Calculated properties

[HSE06@PBE] In4Ga3BN8 [Pm]: calculated band gap = 1.24 eV
[r²SCAN] C2N3Ta3Zr2 [I4mm]: calculated band gap = 0.00 eV